DFT results

We ran DFT-r2SCAN on cadmium telluride (F-43m) (compressed along the [100] axis, cell otherwise free to relax) and found that its change in volume when compressed to 12% strain is -2.8 %, its change in volume when compressed to 14% strain is -3.4 %, its change in volume when compressed to 16% strain is -4.0 %, its change in volume when compressed to 18% strain is -4.8 %, its change in volume when compressed to 20% strain is -5.6 % and its change in volume when compressed to 22% strain is -6.5 %.
When ruthenium monosilicide (Pm-3m) (under (001)[100] shear, all other stress components relaxed) is calculated with DFT-r2SCAN (remark: past the first instability in r2SCAN), the relative volume change at 14% shear strain is 1.7 %, the relative volume change at 17.5% shear strain is 2.6 %, the relative volume change at 21% shear strain is 3.7 %, the relative volume change at 24.5% shear strain is 5.0 %, the relative volume change at 28% shear strain is 6.4 % and the relative volume change at 31.5% shear strain is 8.0 %.
When titanium aluminide (P4/mmm) (L1₀, in-plane biaxial tension on (001) with ε_xx = ε_yy and σ_zz = 0, z normal to the plane) is calculated with DFT-r2SCAN (remark: run without spin, though a magnetic state lies lower at the highest stress), the ΔV/V_0 at 0.8% biaxial strain is 0.8 %, the ΔV/V_0 at 2% biaxial strain is 2.0 %, the ΔV/V_0 at 4% biaxial strain is 3.4 % and the ΔV/V_0 at 6% biaxial strain is 4.6 %.
We ran DFT-r2SCAN on Ag3Sn (Pmmn) (D0a structure, axes b < c < a, in shear on (010) along [100], other stresses relaxed) and found that its relative volume change at 12.1% shear strain is 0.7 %, its relative volume change at 14% shear strain is 0.9 % and its relative volume change at 17.5% shear strain is 1.2 %.
When CdS (P63mc) (wurtzite structure, in shear on (0001) along [2-1-10], other stresses relaxed) is calculated with DFT-r2SCAN, the relative volume change at 21% shear strain is -2.2 %, the relative volume change at 24.5% shear strain is -3.1 %, the relative volume change at 28% shear strain is -4.2 %, the relative volume change at 29.8% shear strain is -4.8 % and the relative volume change at 31.5% shear strain is -5.4 %.
We ran DFT-r2SCAN on SnAu (P6_3/mmc) (NiAs-type crystal, [1-100] shear loading on (0001), cell otherwise free to relax) and found that its relative volume change at 14% shear strain is 1.3 % and its relative volume change at 17.5% shear strain is 2.2 %.
We ran DFT-r2SCAN on barium fluoride (Fm-3m) (fluorite phase, (001)[110] shear deformation with the remaining strain components free to relax) and found that its relative volume change at 1.4% shear strain is 0.0 %, its relative volume change at 3.5% shear strain is 0.0 %, its relative volume change at 7% shear strain is 0.0 %, its relative volume change at 10.5% shear strain is 0.1 %, its relative volume change at 14% shear strain is 0.1 % and its relative volume change at 17.5% shear strain is 0.2 %.
When BeCu (Pm-3m) (under (110)[001] shear, all other stress components relaxed) is calculated with DFT-r2SCAN (remark: past the first instability in r2SCAN), the relative volume change at 14% shear strain is 1.3 %, the relative volume change at 17.5% shear strain is 2.0 %, the relative volume change at 21% shear strain is 2.7 %, the relative volume change at 24.5% shear strain is 3.6 % and the relative volume change at 28% shear strain is 4.5 %.
When gallium antimonide (F-43m) (relaxed (111)[11-2] shear, constant hydrostatic P = 8 GPa, stress and strain measured from the pressurized state) is calculated with DFT-r2SCAN, the relative volume change at 1.4% shear strain is 0.0 %, the relative volume change at 3.5% shear strain is 0.0 %, the relative volume change at 7% shear strain is -0.1 %, the relative volume change at 10.5% shear strain is -0.2 %, the relative volume change at 14% shear strain is -0.5 % and the relative volume change at 17.5% shear strain is -0.8 %.